{"compound": "Ge(111) with coverages θ_Cl = 2/3 and θ_H = 1/3 at strain ε = +0.5%", "method": "PBEsol", "remark": "counted from the hydrogen-terminated face", "added surface stress [N/m]": -0.282}
{"compound": "I on Si(111) at −1% strain", "method": "VASP (PBE)", "remark": "counted from the hydrogen-terminated face", "added surface stress [N/m]": -2.59}
{"compound": "C-terminated 3C-SiC(111) with 1/3 ML each of CN, F and P", "method": "PBEsol", "remark": "counted from the hydrogen-terminated face", "added surface stress [N/m]": -4.55}
{"compound": "3C-SiC(111) C face with a mixed CN/As (2:1) termination at a strain of −3%", "method": "Our DFT code (LDA)", "remark": "counted from the hydrogen-terminated face", "added surface stress [N/m]": -5.96}